Simulation summary

According to r2SCAN+SOC, rhombohedral BaPdAuGa (space group No. 160) has an electronic DOS in a window of about ±0.2 eV centered on the Fermi energy of 0.501 states/eV per atom.
At the revTPSS level, tetragonal La5CoSn (space group No. 123) shows an electronic DOS in a window of about ±0.2 eV centered on the Fermi energy of 1.233 states/eV per atom.
At the r2SCAN+SOC level, orthorhombic AgScInAl (space group No. 47) shows an electronic DOS in a window of about ±0.2 eV centered on the Fermi energy of 0.498 states/eV per atom and an average vF of 6.560 10⁵ m/s.
At the GGA-PBEsol level, tetragonal Hf4WC2N3 (space group No. 107) shows an electronic DOS in a window of about ±0.2 eV centered on the Fermi energy of 0.340 states/eV per atom.
According to DFT-LDA, Sr2HfTiSe6 (space group P4mm) (at 0.5 GPa) has an electronic DOS in a window of about ±0.2 eV centered on the Fermi energy of 0.193 states/eV per atom.
According to r²SCAN, Pt2TaS6 (space group C2/m) has an electronic DOS in a window of about ±0.2 eV centered on the Fermi energy of 0.549 states/eV per atom.
According to TPSS, tetragonal Sr2Ti2As2OF2 (space group No. 139) has an electronic DOS in a window of about ±0.2 eV centered on the Fermi energy of 0.401 states/eV per atom.
According to r²SCAN, tetragonal Ti8Rh (space group No. 139) (at 12 GPa) has an electronic DOS in a window of about ±0.2 eV centered on the Fermi energy of 1.524 states/eV per atom.
According to r2SCAN+D3(BJ), monoclinic Ti2HfMoC4 (space group No. 12) has an electronic DOS in a window of about ±0.2 eV centered on the Fermi energy of 0.315 states/eV per atom.
According to GGA-PBEsol, VS (space group I41md) (on the lattice of NbS) has an electronic DOS in a window of about ±0.2 eV centered on the Fermi energy of 1.102 states/eV per atom, an average vF of 2.239 10⁵ m/s, a Voigt–Reuss–Hill shear modulus of 67.21 GPa, an E_Hill of 158.4 GPa, a single-crystal elastic constant C11 of 191.7 GPa and a single-crystal elastic constant C12 of 24.43 GPa.
At the vdW-DF-C09 level, orthorhombic CTe2 (carbon ditelluride) (space group No. 64) (at 1.5 GPa) shows an electronic DOS in a window of about ±0.2 eV centered on the Fermi energy of 0.115 states/eV per atom.
According to LAK, monoclinic Ag2Te2Se (space group No. 12) (-4.5% biaxial strain in the (001) plane, other dimensions held) has an electronic DOS in a window of about ±0.2 eV centered on the Fermi energy of 0.429 states/eV per atom.
At the WC level, cubic Pd7Au (space group No. 225) shows an electronic DOS in a window of about ±0.2 eV centered on the Fermi energy of 1.879 states/eV per atom.
According to GGA-PBEsol, tetragonal Zr3HfCN3 (space group No. 123) has an electronic DOS in a window of about ±0.2 eV centered on the Fermi energy of 0.282 states/eV per atom.
According to vdW-DF-cx, monoclinic Sr5LaN4 (space group No. 12) (+1% biaxial strain in the (100) plane) (remark: doubtful: the average over energy may be far from the value at the Fermi level itself, and can even change the other way) has an electronic DOS in a window of about ±0.2 eV centered on the Fermi energy of 0.288 states/eV per atom.
According to GGA-PBEsol, MnP-type nickel germanide (+1% biaxial strain in the (001) plane) has an electronic DOS in a window of about ±0.2 eV centered on the Fermi energy of 0.272 states/eV per atom and a half-trace of the in-plane stress tensor (compression negative) of 2.400 GPa.
According to DFT-LDA, tetragonal Ti3PtAu2 (space group No. 123) (on the lattice of Sc3PtAu2) has an electronic DOS in a window of about ±0.2 eV centered on the Fermi energy of 1.717 states/eV per atom.
At the r2SCAN+D3(BJ) level, monoclinic PdNb2Se6 (space group No. 12) (-1.5% biaxial strain in the (100) plane, other dimensions held) shows an electronic DOS in a window of about ±0.2 eV centered on the Fermi energy of 0.164 states/eV per atom, a strain energy of 4.756 meV atom⁻¹ and a half-trace of the in-plane stress tensor (compression negative) of -2.364 GPa.
At the DFT-LDA level, cubic SrVO3 (space group Pm-3m) shows an electronic DOS in a window of about ±0.2 eV centered on the Fermi energy of 0.304 states/eV per atom.
At the HSE level, cubic Pu4SeS3 (space group No. 221) shows an electronic DOS in a window of about ±0.2 eV centered on the Fermi energy of 0.833 states/eV per atom, a degree of spin polarisation around EF of 77.65 % and a highest spin moment of any atom of 5.075 Bohr magnetons.
At the r²SCAN level, TiCo2As2 (space group P-3m1) shows an electronic DOS in a window of about ±0.2 eV centered on the Fermi energy of 0.732 states/eV per atom.
According to r2SCAN+D3(BJ), Zr2VS4Se2 (space group P3m1) (at 4 GPa) has an electronic DOS in a window of about ±0.2 eV centered on the Fermi energy of 0.271 states/eV per atom, a degree of spin polarisation around EF of 8.97 % and a highest spin moment of any atom of 1.168 Bohr magnetons.
According to DFT-LDA, tetragonal Y2CoNi (space group No. 123) has an electronic DOS in a window of about ±0.2 eV centered on the Fermi energy of 0.685 states/eV per atom, an average vF of 3.835 10⁵ m/s and a highest spin moment of any atom of 0.000 Bohr magnetons.
At the TM level, Fe3Au5CoNi (space group Pm) (on the lattice of Fe3Pt5CoNi) shows an electronic DOS in a window of about ±0.2 eV centered on the Fermi energy of 0.711 states/eV per atom, a degree of spin polarisation around EF of -66.62 % and a highest spin moment of any atom of 2.853 Bohr magnetons.